Simulation summary

Formula	Space group	Case	Method	Result
selenious anhydride	Pmc21	-	HSE06+D3	theoretical Eg 5.2 eV
Nb3Ga2	P4/mbm	-	DFT-LDA	theoretical Eg 0.0 eV
Zr5B4	R-3m	-	DFT (PBEsol)	V/N 16 Å³/atom
WMoS3Se	-	two-dimensional structure, uniaxial strain εyy = +1%, y in-plane and ⊥ shortest lattice vector	HSE06 hybrid DFT	softest optical mode frequency at q = 0 (negative if unstable) 128.7 1/cm